{"compound": "BAlN2", "space_group": "P-4m2", "method": "PBE", "remark": "doubtful: it includes the strain energy of another functional's geometry", "formation energy [eV/atom]": -1.0}
{"compound": "SnIn₂La", "space_group": "P4/mmm, no. 123", "method": "PET-MAD-S 1.6 (machine-learned potential)", "formation energy [eV/atom]": -0.6}